vacuum-separated HfO₂ (011) slab containing 8 cation planes and constructed from the non-centrosymmetric orthorhombic structure (space group Pca2_1), polar axis c, with 2 H2O taken up on each face and 1 × (H⁺ taken off on the positive face and H⁺ added on the negative face) per 37 Å² cell | r2SCAN on r2SCAN+rVV10 geometries (remark: not checked against measurements; rough, as the bare film leaves this phase) | total adsorption energy E_ads of H₂O per cell, referenced to the clean film (negative = exothermic) -5.651 eV